Calculated properties

According to PBEsol, ordered Sn0.4375Ge0.4375Si0.125 (space group P3m1) (under biaxial strain of -2% in the (10-10) plane) has an average volume per atom of 26.6 Å^3/atom. At the rVV10 level, Sn6H16O4P2 (space group P-1) (+1.5% biaxial strain in the (100) plane) (remark: doubtful: it relaxed to a cell whose proportions differ from the given one's by over 8%) shows a me* of 0.56 m_0. According to B1WC, Cd2TeSO8 (space group P-4m2) has a calculated band gap Eg of 3.80 eV. According to MS0, CrNi6Al (space group P4/mmm) (at the lattice parameters of CrNi6Sn) (remark: doubtful: a control may not isolate what it is meant to, or may not be quite as described) has a max. atomic spin moment ms of 2.555 μ_B. According to r2SCAN, Ti4CdSiC2 (space group P-6m2) (at the lattice parameters of Ti4InSiC2) has a ⟨dNN⟩ of 2.298 angstrom and a ⟨d⟩ from the Cd site to its 12 NNs of 3.060 angstrom. According to HSE06, ordered Cd0.2Hg0.6Mg0.2Te (space group R3m) (at a pressure of 4.5 GPa) has a calculated minimum direct band gap of 0.802 eV. At the MACE-MPA-0 (machine-learned potential) level, La4Si2O (space group I4/mmm) shows a modulus of rigidity (Hill average) of 23.15 GPa, an E_VRH of 61.44 GPa, a C11 of 111.0 GPa, a C12 of 34.85 GPa, a C13 of 32.75 GPa and a C33 of 109.2 GPa. At the PBEsol level, Ag2ZnSnS4 (space group I-42m) shows an average volume per atom of 22.2 Å^3/atom. At the r2SCAN level, CsFeO2 (space group Fd-3m) (remark: not the ground state) shows an average volume per atom of 19.9 Å^3/atom. According to PBEsol, VAu (space group Pm-3m) has a calculated band gap Eg of 0.00 eV. According to PBEsol, Au5Ag (space group P-62m) has a density of states within about 0.2 eV of the Fermi energy of 0.297 states/eV per atom, a modulus of rigidity (Hill average) of 31.18 GPa, an E_VRH of 87.95 GPa, a C11 of 216.1 GPa, a C12 of 161.3 GPa and a C13 of 123.0 GPa. According to PBEsol, CrW2CN2 (space group I4/mmm) has an average volume per atom of 9.6 Å^3/atom. At the HSE06 level, Ba4NiAu (space group C2/m) shows an average volume per atom of 47.9 Å^3/atom. At the PBEsol level, FeSe2I (space group C2/m) shows a formation energy from the elements of -0.20 eV atom⁻¹. According to PBEsol, Co2Cu4Al (space group C2/m) (under biaxial strain of -3% in the (001) plane) has a length of lattice vector a of 10.18 angstrom, a lattice constant b of 2.511 angstrom, a c-axis length of 6.317 angstrom, a ρ of 8.615 g/cm^3, a ⟨dNN⟩ of 2.400 angstrom and a minimum first-shell coordination distance d_min of Co of 2.323 angstrom. At the HSE06 level, Hf2CoCu3Al2 (space group P3m1) shows a formation energy from the elements of -0.30 eV atom⁻¹.